Computed values

Calculations on the reaction Rh(acac)(CO)2* → Rh(CH3C(O)CHC(CH2)O)(CO)2* + H* on Rh(211) precovered with 7.9 O per nm² (1.78 nm² cell, acac: acetylacetonate) with harmonic transition-state theory on RPBE//rev-vdW-DF2 (remark: the surface itself rearranges; the layer rearranges into a higher form than its reference, and a lower one may exist; may be too fast, as any rise to the separated fragments isn't counted; the reactant is unbound in this method, so this means little) yield a log10 of the forward rate constant in s⁻¹ (200 °C) of -4.7, a log10 of the forward rate constant in s⁻¹ (300 °C) of -1.8 and a log10 of the forward rate constant in s⁻¹ (400 °C) of 0.2.
With harmonic transition-state theory on rev-vdW-DF2, we obtain for MoCl4* dissociation to MoCl3* + Cl* on NH/Mo(321) with 12.6 NH species/nm² (1.11 nm² cell) (remark: this method missed its lab check on clean surfaces' barriers; it may split as it lands; may be too fast, as any rise to the separated fragments isn't counted) a log10 of the forward rate constant in s⁻¹ (200 °C) of 2.7, a log10 of the forward rate constant in s⁻¹ (300 °C) of 4.4 and a log10 of the forward rate constant in s⁻¹ (400 °C) of 5.7.
Calculations on the elementary step CHC(C)CH(O)CC* + * → CHC(C)CHO* + C2* on Ir(100) with harmonic transition-state theory on rev-vdW-DF2 (remark: this method missed its lab check on barriers) yield a log10 of the forward rate constant in s⁻¹ (200 °C) of 8.9, a log10 of the forward rate constant in s⁻¹ (300 °C) of 9.7, a log10 of the forward rate constant in s⁻¹ (400 °C) of 10.2 and a log10 of the backward rate constant in s⁻¹ (300 °C, per site at unit coverages) of 5.8.
With harmonic transition-state theory on r²SCAN+rVV10//rev-vdW-DF2, we obtain for the reaction Ru(chd)(CO)3* → Ru(CO)3* + chd* on Ru(0001) precovered with 3.8 CO per nm² (1.59 nm² cell, chd: 1,3-cyclohexadiene) (remark: the same calculation in rev-vdW-DF2 missed its lab check on clean surfaces' barriers; only an estimate, as no saddle converged; may be too fast, as any rise to the separated fragments isn't counted) a log10 of the forward rate constant in s⁻¹ (200 °C) of -3.4, a log10 of the forward rate constant in s⁻¹ (300 °C) of -0.4, a log10 of the forward rate constant in s⁻¹ (400 °C) of 1.7 and a log10 of the reaction probability per collision from the gas (300 °C, if the layer doesn't block it) of 0.0.